Calculated properties

4H-silicon carbide, -1% (10-10) biaxial strain
functional: DFT (PBEsol)
lowest optical phonon frequency at Γ (imaginary shown as negative): 186.5 cm-1
orientation-averaged phonon thermal conductivity at 300 K: 457.7 W m⁻¹ K⁻¹
lattice thermal conductivity κ_⊥ (normal to c) at 300 K: 486.7 W m⁻¹ K⁻¹
c-axis κ_lat at 300 K: 399.6 W m⁻¹ K⁻¹
average κ_L at 300 K (isotopically pure): 518.5 W m⁻¹ K⁻¹
measured: SiC (4H, P63mc): thermal conductivity 4.9 W/(cm K), or 490 W/(m K) (very high purity, lightly n-type), thermal conductivity 4.8 W/(cm K) (single crystal, 5e+15 carriers per cm³, in the basal plane, 298 K, n-type, steady-state temperature difference); unstrained SiC (4H, P63mc): thermal conductivity 345 W/(m K) (single crystal, along c, 300 K, semi-insulating)

ScGaAl3As5 (space group Imm2)
functional: DFT (PBEsol)
lowest optical phonon frequency at Γ (imaginary shown as negative): 37.09 cm-1

Ta2SiGe (space group Cmmm)
functional: DFT (PBEsol)
lowest optical phonon frequency at Γ (imaginary shown as negative): -91.88 cm-1

LaZn2Ga3 (space group P6/mmm)
functional: MACE-MPA-0 (machine-learned potential)
lowest optical phonon frequency at Γ (imaginary shown as negative): 43.08 cm-1

TiSnO4 (space group I41/amd), lattice fixed to that of HfSnO4
functional: BEEF-vdW
lowest optical phonon frequency at Γ (imaginary shown as negative): -125.5 cm-1

Sr3Ga2SnGe (space group Imm2)
functional: HSE06 hybrid DFT
lowest optical phonon frequency at Γ (imaginary shown as negative): 53.18 cm-1

K2NiF4-type dicalcium silicate (space group I4/mmm), -1% (100) biaxial strain
functional: r²SCAN+D4
lowest optical phonon frequency at Γ (imaginary shown as negative): 208.4 cm-1
ε_∞ (isotropic average): 3.501
polarization-averaged long-wavelength refractive index: 1.871
measured: unstrained Ca2SiO4 (β (larnite), P21/c): refractive index 1.715 (at 589 nm)

MgTi5 (space group P-6m2), 15 GPa
functional: PET-OMAD-S (machine-learned potential)
lowest optical phonon frequency at Γ (imaginary shown as negative): 27.61 cm-1

Mg2CdZnO4 (space group R3m)
functional: DFT (PBEsol)
lowest optical phonon frequency at Γ (imaginary shown as negative): 95.78 cm-1
orientation-averaged phonon thermal conductivity at 300 K: 5.303 W m⁻¹ K⁻¹
lattice thermal conductivity κ_⊥ (normal to c) at 300 K: 6.369 W m⁻¹ K⁻¹
average κ_L at 300 K (isotopically pure): 5.386 W m⁻¹ K⁻¹

ordered Mg0.25Cd0.75S (space group P3m1), under uniaxial strain of +3% in the [0001] direction, other dimensions fixed
functional: DFT (PBEsol)
lowest optical phonon frequency at Γ (imaginary shown as negative): 36.50 cm-1

BaPt2Zn2 (space group I4/mmm), shear strain of +3.38% between the [100] and [001] directions
functional: PET-OMAD-S (machine-learned potential)
lowest optical phonon frequency at Γ (imaginary shown as negative): 64.55 cm-1

CaMgSeS (space group Amm2)
functional: HSE06 hybrid DFT
lowest optical phonon frequency at Γ (imaginary shown as negative): -117.5 cm-1

BaSrCdMoO6 (space group F-43m), lattice fixed to that of BaSrZnMoO6
functional: HSE06 hybrid DFT
lowest optical phonon frequency at Γ (imaginary shown as negative): -183.4 cm-1

PtAg3 (space group Pm-3m), +2% uniaxial strain along [001]
functional: EAM (force field)
lowest optical phonon frequency at Γ (imaginary shown as negative): 94.78 cm-1

B3N2As (space group P3m1)
functional: r2SCAN meta-GGA
lowest optical phonon frequency at Γ (imaginary shown as negative): 195.2 cm-1

Li2LaGaO4 (space group I-42m)
functional: HSEsol
lowest optical phonon frequency at Γ (imaginary shown as negative): 173.1 cm-1